the encounter complex in the gas-phase protolytic reaction of In(NH2)F2 with NH3 yielding In(NH2)2F and HF (singlet) was studied in PW6B95-D3(BJ)//ωB97X-D3(BJ) (remark: not checked against measurements), where its enthalpy minus the summed enthalpies of the isolated reactants, all at 298 K equals -108.2 kJ/mol.